Simulation summary

Q: What does OFR2 give for Ti₃ZrB₂ [P1] (ordered, space group P1, 46% unlike pairs)?
A: The electronic density of states near the Fermi level (within about 0.4 eV) is 0.787 states/eV per atom.